Simulation summary

r2SCAN run on amorphous phase of In-Ga-Zn-O with 2:3:1 cation stoichiometry, O atom (bonded to 1 In and 2 Ga at 1.83 to 2.16 Å), melt-quench model no. 3, without defects (remark: such values missed their lab check; a learned potential made the glass) finished: C_Q(¹⁷O) = 4.79 MHz, asymmetry parameter η of the electric field gradient tensor = 0.38
r2SCAN run on non-crystalline Ga-Zn oxide of metal composition Ga:Zn = 1:1, O atom (bonded to 1 Ga and 2 Zn; 2.90 Å from the defect) at an O vacancy holding one H (charge -1; as H on metal; the missing O was bonded to 2 Ga and 1 Zn; nearest metals Zn at 1.7 Å, Ga at 1.7 Å, Ga at 2.1 Å, Zn at 3.4 Å and Ga at 3.5 Å) (remark: such values missed their lab check; a learned potential made the glass; metals trap two of the electrons) finished: C_Q(¹⁷O) = 4.91 MHz, asymmetry parameter η of the electric field gradient tensor = 0.41
r2SCAN run on non-crystalline Ga-Zn oxide of metal composition Ga:Zn = 1:2, O atom (bonded to 1 Ga and 2 Zn; 3.69 Å from the defect) at an O vacancy (charge +2; the missing O was bonded to 2 Ga and 2 Zn; nearest metals Zn at 2.1 Å, Ga at 2.2 Å, Ga at 2.5 Å, Zn at 2.6 Å and Zn at 3.1 Å) (remark: such values missed their lab check; a learned potential made the glass; includes a lasting rearrangement of the glass) finished: C_Q(¹⁷O) = 5.01 MHz, asymmetry parameter η of the electric field gradient tensor = 0.38
LAK on r2SCAN geometries run on amorphous phase of In-Ga-Zn-O with 1:3:2 cation stoichiometry, O atom (bonded to 1 In, 1 Ga and 2 Zn; 3.50 Å from the defect) at an O vacancy with one H 3.9 Å away (charge -1; as H on metal; the missing O was bonded to 1 Ga and 3 Zn; the metals nearest to the vacant site are Ga at 1.6 Å, Zn at 1.6 Å, Ga at 2.0 Å, Ga at 3.2 Å and Ga at 3.3 Å) (remark: such values missed their lab check; a learned potential made the glass; it may ionize in a larger cell; metals trap two of the electrons, and in HSE06 such forms are almost never as stable as charge +1) finished: C_Q(¹⁷O) = -1.26 MHz